Within r²SCAN+rVV10//rev-vdW-DF2, HN(CH3)2 adsorbed on Si-terminated tetragonal MoSi2(112) precovered with 2.4 N(CH3)2 per nm² (1.24 nm² cell) (remark: the same calculation in rev-vdW-DF2 missed its lab check on clean surfaces) is found to have a chemisorption or physisorption energy (negative if bound) of -1.46 eV and a shift in adsorption energy vs. the clean surface (positive if weaker) of 0.10 eV. Within DFT-HSE06, Te-for-Se substitution in suspended single-layer penta-PdSe<sub>2</sub> (remark: a hybrid suits the metal reservoir poorly; not checked against measurements) is found to have a formation enthalpy of the neutral defect relative to solid Te and solid Se of 0.09 eV. Within ωB97M-V//ωB97X-D3(BJ), the gas-phase ion-pair formation e⁻ + Rh(acac)(C4H6) → Rh(C4H6)⁺ + acac⁻ + e⁻ (acac: acetylacetonato, ligand: butadiene) (remark: not checked against measurements) is found to have a thermochemical threshold at 0 K of 7.74 eV. Within DFT-HSE06, the Rh interstitial in monoclinic hafnium oxide (net spin 0 μB at charge +1 and 1 μB at charge 0) (remark: one charge is never the lowest (negative U)) is found to have a generalized coordinate change ΔQ, charge states +1/0 of 5.11 amu^½ Å and a largest shift in atomic position between the relaxed +1 and 0 charge states of 0.41 angstrom. One N2 molecule in hydrogenated amorphous silicon carbonitride (a-SiCN:H, 21 at.% H, Si<sub>46</sub>N<sub>32</sub>C<sub>26</sub>H<sub>28</sub> cell) (at one cell's bottleneck, in a ring of 11 Si, 5 C and 6 N atoms, centred 1.77 Å from the nearest atom of the undisturbed glass, closest contact N to H 2.08 Å, at the transition state) was studied in r²SCAN+rVV10 (remark: the glass is a bond-switching model; for the intact gas, which may also react with the glass; the top is approximate, as no saddle converged), where its molecular Bader charge equals -0.05 e, its bond distance within the molecule equals 1.112 angstrom, its maximum displacement magnitude among the glass matrix atoms equals 0.62 angstrom and its strain energy of the glass network equals 0.36 eV. the Ru–Ir pair (neutral atoms, isolated) (lowest electronic state found, classical scattering by the repulsive part of the potential, by centre-of-mass energy) was studied in scalar-relativistic r²SCAN (remark: not checked against measurements), where its transport cross section at 100 eV equals 4.82 Å², its transport cross section at 300 eV equals 3.32 Å², its transport cross section at 1000 eV equals 2.00 Å² and its transport cross section at 3000 eV equals 1.13 Å². Ru(dmpd)2 adsorbed on Ru(10-15) (dmpd: 2,4-dimethylpentadienyl) was studied in RPBE//rev-vdW-DF2 (remark: the same calculation in rev-vdW-DF2 missed its lab check; some starts fell apart, so it may be short-lived), where its chemisorption or physisorption energy (negative if bound) equals -1.27 eV and its E<sub>f</sub> [reference phases: Ru(s), CH<sub>4</sub>(g), H<sub>2</sub>(g)] equals 14.96 eV. Within B3LYP-D4/C-PCM, the second transition state in the aqueous oxidation of the Ge-Si bond of GeHF2-SiH3 (a cluster model of SiGe) by peracetic acid (3 further explicit waters, etchant at 1 mol/L, multistep oxidation; at this point: 2 Ge-O bonds form, Ge-Si breaks, O-O breaks and 2 H transfers) is found to have a Ge-Si bond distance (bond to the leaving group) of 2.548 angstrom and an absolute value of the imaginary frequency of 173 1/cm. Within ωB97M(2)//PBE0-D3(BJ), the gas-phase reaction BMe2(NiPr2) → BHMe2 + iPrN=CMe2 (remark: not checked against measurements) is found to have a one-step enthalpy of the transition state relative to the reactants at 298 K of 205.9 kJ/mol. SiClI<sub>3</sub>(ads) → SiI<sub>3</sub>(ads) + Cl(ads) on Si-terminated tetragonal WSi<sub>2</sub>(112) was studied in optB88-vdW//rev-vdW-DF2 (remark: the same calculation in rev-vdW-DF2 missed its lab check; an adsorbate has partly split), where its energy barrier for the surface reaction from the adsorbed initial state equals 0.35 eV. Within ωB97X-D3(BJ), the transition structure for gas-phase silyl-group transfer between SiH<sub>3</sub>Cl and SiH<sub>4</sub> to form Si<sub>2</sub>H<sub>6</sub> and HCl (singlet path) is found to have an absolute value of the imaginary frequency of 986 1/cm, a r(Si–H) for the extra bond linking the two reactants of 1.70 angstrom, a Mayer bond order for the additional inter-reactant Si-H bond of 0.30 and a total Hirshfeld charge of the reactant 1 fragment of -0.19 e. Within DFT-HSE06, the Li interstitial in β-gallium oxide (in the lowest form on its migration path) (remark: not checked against measurements) is found to have a P<sub>min</sub> (q = +1, E<sub>F</sub> at VBM), lowest principal value of the elastic dipole tensor P<sub>ij</sub> (P > 0 for expansion) of 0.9 eV, a median eigenvalue of P<sub>ij</sub> for q = +1 and E<sub>F</sub> = E<sub>v</sub> (positive = lattice expansion) of 4.7 eV and a maximum eigenvalue of the elastic dipole tensor P<sub>ij</sub> for q = +1 and E<sub>F</sub> = E<sub>VBM</sub> (positive = expansive) of 10.9 eV. Within RPBE on rescaled rev-vdW-DF2 geometries, one gallium atom incorporated on the aluminum sublattice of Al<sub>3</sub>Sc at 2.5 Å below the Al/Sc-terminated (111) face (remark: the same calculation in rev-vdW-DF2 missed its lab check on pure metals) is found to have a substitution energy of Ga for Al (Ga referenced to gas-phase GaH<sub>3</sub> minus 3/2 H<sub>2</sub>, Al to solid Al) of -1.26 eV and an E<sub>segr</sub> from a like site at 4.9 Å depth to this site (negative if exothermic) of -0.02 eV. Within ωB97M-V//ωB97X-D3(BJ), dissociative electron capture by PbCl yielding Pb⁻ + Cl in the gas phase (remark: not checked against measurements) is found to have a thermochemical threshold at 0 K of 2.88 eV. Within DFT-PBEsol, monoclinic (P21/c) Hf0.5Zr0.5O2 with Gd on 3.12% of the cation sites and F on 1.56% of the anion sites (stress-free, one quasi-random Zr16Hf15GdO63F cell) (remark: not checked against measurements) is found to have an average high-frequency dielectric constant ε<sub>∞</sub> of 5.08. gaseous MoO⁻ (quartet, anion of: molybdenum monoxide) was studied in B2GP-PLYP-D3(BJ)//ωB97X-D3(BJ) (remark: a ground state's spin is unsure), where its sextet energy relative to the quartet (without ZPE) equals 0.15 eV. Al at the Σ5 (310)[001] symmetric tilt grain boundary in fcc Rh (one solute atom per 0.91 nm²) was studied in RPBE (remark: the same calculation in r2SCAN missed its lab check), where its segregation energy at the most stable site, relative to a substitutional site in bulk Rh (negative = favorable segregation) equals -0.16 eV. the aqueous oxidation of the Si-Si bond of SiH(OSiH3)2-SiH3 (a cluster model of silicon's native oxide) by HO2⁻ (3 further explicit waters, etchant at 1 mol/L, multistep oxidation) was studied in r²SCAN-D4/SMD//B3LYP-D4 (remark: this method missed its lab check; no saddle was found, so a constrained structure stands in for it; in ωB97M-V/SMD it lies below a neighboring minimum, so is no barrier from that side), where its G(TS1) − G(separated reactants) for Si–O formation at 25 °C equals 16.4 kJ/mol. the gas-phase dissociative ionization e⁻ + Me2SO2 → CH3SO2CH2⁺ (rearranged) + H + 2 e⁻ (parent molecule: dimethyl sulfone) was studied in r²SCAN-D4//ωB97X-D3(BJ) (remark: not checked against measurements), where its thermochemical threshold at 0 K equals 11.83 eV. A C atom (in C2H5Zn; bonded to 2 H, C and Zn) of the adsorbed product of the step ZnEt2 → ZnEt* + Et* on bare Mo(110) slab (coverage 0.89 per nm²) was studied in RPBE ΔSCF on r²SCAN+rVV10 geometries (remark: not checked against measurements; the product may have lower forms; a charge-transfer final state, so the main line may lie higher), where its core-level C 1s binding-energy shift (relative to C bonded to 2 H, C and Zn in gaseous ZnEt2, after adding the adsorbate-free surface's work function) equals -1.73 eV. A Zn atom (bonded to 4 O; 3.52 Å from the defect) at an O vacancy (charge +2; the missing O was bonded to 1 In and 2 Ga; nearest metals In at 2.5 Å, Ga at 2.6 Å, Ga at 2.8 Å, Zn at 3.3 Å and Zn at 3.3 Å) in amorphous InGaZnO4 of low density (4.75 g/cm³) was studied in LAK on r²SCAN geometries (remark: such values missed their lab check; a learned potential made the glass), where its nuclear quadrupole coupling constant C_Q of ⁶⁷Zn equals 46.2 MHz. Within PBEsol + Boltzmann transport with a constant relaxation time, SnAuY (P6<sub>3</sub>mc) (r2SCAN structure) (remark: the same calculation in r2SCAN missed its lab check on Hall coefficients for a constant mean free path; the mean Hall coefficient's sign depends on the scattering that is assumed) is found to have an ordinary Hall effect (OHE) coefficient in a weak a-axis magnetic field at 295 K (negative for electrons) of 75.3 ×10⁻¹⁰ m³/C, a low-field ordinary R<sub>H</sub> (295 K, H ∥ c) of 133 ×10⁻¹⁰ m³/C and a direction-averaged ordinary low-field Hall coefficient R<sub>H</sub> at 295 K (negative for electrons) of 94.5 ×10⁻¹⁰ m³/C. An O atom (bonded to 4 Zn at 1.93 to 1.96 Å) in amorphous Ga-Zn oxide (Ga:Zn = 1:5) (defect-free, quenched sample 2) was studied in DFT-r2SCAN (remark: such values missed their lab check; a learned potential made the glass), where its C_Q(¹⁷O) equals -1.32 MHz and its asymmetry parameter of the nuclear quadrupole interaction equals 0.71. Within B2GP-PLYP-D3(BJ)//ωB97X-D3(BJ), the gas-phase electron-impact reaction e + Zn(O<sub>2</sub>CH) → Zn + O<sub>2</sub>CH⁺ + 2e with rearrangement of the cation (remark: not checked against measurements) is found to have a thermochemical threshold at 0 K of 9.66 eV.